formula, symmetry, measured, theory, result
Ca₄Zr₃TiO₁₂ (calcium zirconium titanium oxide), P1̄, -, DFT-HSE06, calculated Eg 4.6 eV
CaMoO₃ (calcium molybdenum oxide), P1̄, CaMoO3 (Pnma): formation enthalpy = -1238 kJ/mol, r2SCAN+U, formation energy per atom -2.6 eV per atom